First-principles data

Cu3Al [P21/m], (010) surface, 8.1 Å film / DFT-r2SCAN (remark: doubtful) / D(E) averaged from about 0.2 eV below to about 0.2 eV above E_F: 0.300 states/eV per atom
HfTaC2 [R-3m] / DFT-PBE / D(E) averaged from about 0.2 eV below to about 0.2 eV above E_F: 0.281 states/eV per atom / Fermi velocity averaged over the Fermi surface: 7.423 10⁵ m/s